Calculated properties

formula & symmetry & case & functional & remark & result \\
\hline
a-InZnO (In:Zn = 1:3) & - & Zn atom (bonded to 4 O; 3.48 Å from the defect) at an O vacancy with one H 4.1 Å away (charge -1; as H on metal; the missing O was bonded to 1 In and 3 Zn; the metals nearest to the vacant site are In at 1.4 Å, Zn at 1.8 Å, Zn at 2.1 Å, Zn at 2.7 Å and Zn at 3.3 Å) & LAK on r²SCAN geometries & such values missed their lab check; a learned potential made the glass; it may ionize in a larger cell; metals trap two of the electrons, and in HSE06 such forms are almost never as stable as charge +1; the sign means little, as η is near 1 & ⁶⁷Zn quadrupolar coupling constant C_Q -28.0 MHz \\
orthorhombic HfSi$_2$ (hafnium disilicide) & Cmcm, #63 & free-standing (010) slab, 2.43 nm thick,, atomic layers: 16, termination: Si on Hf (both surfaces), as-cut outer layer spacing: 2.10 Å, temperature: 300 K, current direction: [001], projection: atomic spheres & r²SCAN & - & relative contribution of atomic layer 7 from the top (hafnium) to the ballistic conductance 7.0 %; relative contribution of atomic layer 8 from the top (silicon) to the ballistic conductance 1.6 % \\
single hafnium atom on the (100) face of iridium & - & - & RPBE & the same calculation in r2SCAN+rVV10 missed its lab check on metal adatoms & adsorption energy relative to the free atom (negative = bound) -8.010 eV \\
S_N substitutional at a three-Ga-backed N dangling-bond site near a SiO$_2$/polar-face GaN interface & - & 1.1 Å into the GaN from its (000$\bar{1}$) nitrogen-face interface with SiO$_2$ (interface 2) & r²SCAN & one site in one model; a metastable level in HSE06; the same calculation in HSE06 missed its lab check & ε(+1/0) − E$_{VBM}$, GaN 0.08 eV \\
phenol adsorbed on bare monoclinic ZrO2(-111) & - & coverage 0.75 per nm², intact & r²SCAN+rVV10 & at best metastable, as a reacted form is lower in r2SCAN+rVV10 & net Bader charge of the adsorbate 0.01 e; adsorbate-induced shift of the vacuum level -0.29 eV \\
zinc-blende GaAs & F-43m & B on Ga's site next to a vacancy of Ga, charge -2, spin 1/2, about Cs symmetry, nucleus: B with 4 As at 2.13 to 2.16 Å, part of the defect, 2.13 Å from the atom with the most spin & HSE & - & e²qQ/h for ¹¹B 0.18 MHz; integrated spin magnetization in the atom's Voronoi volume 0.013 electrons; integrated s spin density inside the atomic PAW sphere -0.002 electrons; atomic p spin population ρ$_p$ (PAW sphere) -0.002 electrons \\
tetragonal strontium titanium oxide & - & point defect Rh$_{Ti}$, spin-polarized, total moment 3 μB at charge state +2 and 2 μB at charge state +1 & HSE & depends on the cell's size; may include a distortion of the host itself & ΔQ (+2/+1) 1.77 amu^½ Å; max. atomic displacement, +2/+1 0.09 Å \\
clean NiSi(010) (Pnma setting, b the shortest axis) & - & F atom (bonded to S; one of 3 alike) of intact adsorbed SF4, adsorbed at a surface density of 0.89 × 10¹⁴ per cm² & RPBE ΔSCF on r²SCAN+rVV10 geometries & its lab check passed, but had no case like this; the thin slab distorts; the surface is metastable, as it has a lower form; at best metastable, as a reacted form is lower & F 1s binding energy (referenced to the Fermi level, calibrated to one measured line) 685.00 eV \\
TeO$_2$ (amorphous) & - & reaction Te-O + HF → Te-F + H-O of one molecule with one Te-O bond, local geometry of one site selected for a low transition state: Te–O 2.13 Å, Te–O–Te 112°, 4 O nearest neighbours at the attacked Te, 2 Te at the leaving O & r²SCAN+rVV10 & this method missed its lab check on reaction energies; a learned potential made the glass; the molecule splits at another bond first & G(products) − G(reactants) at 25 °C with each gas at 1 bar -0.29 eV; G(products) − G(reactants) at 400 °C with each gas at 1 bar 0.26 eV; G(products) − G(reactants) at 900 °C with each gas at 1 bar 0.96 eV \\
clean InAs(110) & - & reaction Al (adatom) + In (top layer) → Al (top layer) + In (adatom) (incorporation of an adatom), 1.57 nm² cell & rev-vdW-DF2//r²SCAN+rVV10 & not checked against measurements & energy change on incorporation (negative if favorable) -0.93 eV \\
2H-molybdenum(IV) sulfide & P6$_3$/mmc, #194 & H$_{i}$-Se$_{S}$ complex, 2H polytype, at the measured lattice, charge +1, atom: S with 1 H at 1.37 Å and 3 Mo at 2.37 Å, 1.4 Å from the defect & r²SCAN ΔSCF & such values missed their lab check, which had only other elements & ΔBE(S 2p) vs. defect-free bulk 2.15 eV; S 2p initial-state CLS vs. defect-free bulk 1.87 eV; final-state relaxation contribution to the S 2p BE shift from the perfect-lattice value 0.28 eV \\
diamond (carbon) & - & point defect Zr$_{C}$, charge -1, spin 1/2, about D2d symmetry, nucleus: C with 4 C at 1.53 to 1.57 Å, 2.96 Å from the atom with the most spin, mean of 8 alike & HSE & - & isotropic ¹³C hyperfine coupling constant 6.09 MHz; dipolar part of the ¹³C hyperfine interaction, (A∥ − A$_{iso}$)/2 0.45 MHz; integrated spin magnetization in the atom's Voronoi volume 0.009 electrons; integrated s spin density inside the atomic PAW sphere 0.001 electrons; atomic p spin population ρ$_p$ (PAW sphere) -0.001 electrons \\
c-boron nitride & - & point defect N$_{B}$, charge -1, spin 1/2, about Cs symmetry, nucleus: B with 4 N at 1.51 to 1.59 Å, 1.51 Å from the atom with the most spin & r²SCAN on HSE06 geometries & - & e²qQ/h for ¹¹B -0.86 MHz; integrated spin magnetization in the atom's Voronoi volume -0.005 electrons \\
Ru2Al3 & I4/mmm & In on Al's site, the lowest of the inequivalent sites & r²SCAN & not checked against measurements & heat of solution of indium (references: bulk In and bulk Al) 1.66 eV \\
wurtzite AlN & P63mc & Be on Al's site next to a vacancy of N, charge -1, spin 1/2, about Cs symmetry, nucleus: Al with 3 N at 1.90 to 1.91 Å, with the most spin & HSE & the isotropic part lacks core polarization & aluminum-27 A-tensor principal value closest to zero 426 MHz; principal ²⁷Al hyperfine coupling of second-largest magnitude 427 MHz; largest-magnitude principal component of A(²⁷Al) 500 MHz \\
pristine (110) facet of Mo & - & ordered monolayer of the carboxylic acid C12H24O3 (R-COOH → RCOO* + ½ H2, R = 11-hydroxyundecyl) & optB88-vdW on rev-vdW-DF2 geometries & not checked against measurements; a small difference, which magnifies errors; at one density or more, a carboxylate has bent over, and binds through its carbon too & ΔE per added molecule (4.09 → 4.77 molecules/nm², ΔE < 0 favorable) -3.8 eV \\
diamond cubic Si & Fd-3m & Zn on Si's site next to interstitial Cu, net spin 1 μB at charge 0 and 0 μB at charge -1 & r²SCAN & other motions may carry the capture; such barriers missed their lab check, and real ones can be far lower & activation barrier for capture of a hole at charge -1, Marcus model 0.18 eV \\
third saddle point on the path by which the HF$_2$⁻ anion cleaves the Si–N bond of the silicon nitride model compound Si(OH)$_3$-NH$_2$ in water & - & 1 further explicit water, etchant at 1 mol/L, associative path; at this point: Si-N breaks & B3LYP-D4/C-PCM & - & d(Si–N) for the bond to the leaving group 2.393 Å; imaginary frequency magnitude 181 cm^-1 \\
the reaction Ni(tmeda)Cl2(g) + 2 Al(C2H5)3(g) → Ni(s) + 2 Al(C2H5)2Cl(g) + tmeda(g) + C2H4(g) + C2H6(g) & - & tmeda: tetramethylethylenediamine & RPBE//rev-vdW-DF2 & this method missed its lab check, putting depositions too far uphill & Gibbs reaction energy at 200 °C, all gases at 1 bar each -3.67 eV; Gibbs reaction energy at 300 °C, all gases at 1 bar each -3.97 eV; Gibbs reaction energy at 400 °C, all gases at 1 bar each -4.27 eV \\
gaseous TiCl3(OEt) & - & name: trichloro(ethoxo)titanium & binary-encounter-Bethe (BEB) theory on Hartree-Fock orbitals with an ωB97M-V threshold & not checked against measurements & k$_{ion}$ (Maxwellian electrons, k$_{BT}$ = 2 eV) 2.3e-16 m³/s \\
Zr-doped α-Ga$_2$O$_3$ (R-3c) with 3.12% of the Ga sites substituted (1.3×10²¹ cm⁻³) & - & periodic neutral impurities, r2SCAN lattice of the undoped host, spin-orbit coupling neglected & LAK on r²SCAN geometries & the same calculation in HSE06 missed its lab check & theoretical doped-minus-undoped band gap difference using the host-like band edges 0.129 eV \\
reaction Sc(Cp)* → Sc(cyclo[CCHCHCHCH])* + H* on Al/Sc-terminated Al3Sc(111) precovered with 6.9 Sc per nm² & - & slab area 1.16 × 10⁻¹⁴ cm² per cell & optB88-vdW//rev-vdW-DF2 & the same calculation in rev-vdW-DF2 missed its lab check on clean surfaces' barriers; the program warned about an electronic state & activation energy from the adsorbed reactant 0.40 eV; transition-state energy relative to the separately adsorbed products 1.30 eV \\
adsorbate-free cubic-phase TaN(100) with structural distortion & - & C atom (bonded to H and 2 C, and to Ta of the surface; C-C 1.45 to 1.46 Å, C-surface Ta 2.36 Å; one of 2 alike) of intact adsorbed CoCp2, adsorbed at a surface density of 0.65 × 10¹⁴ per cm² & RPBE ΔSCF on r²SCAN+rVV10 geometries & not checked against measurements; the thin slab distorts; the surface is metastable, as it has a lower form; partly dissociated, with a bond stretched by over 18%; the slab is probably too thin, so it may be 0.4 eV off & work-function-corrected C 1s binding energy shift vs. C with 4 bonded H neighbours in CH$_4$ vapour (Φ of the adsorbate-free surface added) -3.60 eV \\
reaction SiH3CH3* → CH3* + SiH3* on Si-terminated Mo3Si(110) precovered with 7.4 CH3 per nm² & - & slab area 1.35 × 10⁻¹⁴ cm² per cell & harmonic transition-state theory on r²SCAN+rVV10//rev-vdW-DF2 & the same calculation in rev-vdW-DF2 missed its lab check on clean surfaces' barriers; the layer rearranges into a higher form than its reference, and a lower one may exist; the layer has a lower arrangement that the search missed & log10 of the rate constant of the forward reaction in s⁻¹ at 200 °C 3.0; log10 of the rate constant of the forward reaction in s⁻¹ at 300 °C 4.7; log10 of the rate constant of the forward reaction in s⁻¹ at 400 °C 5.9 \\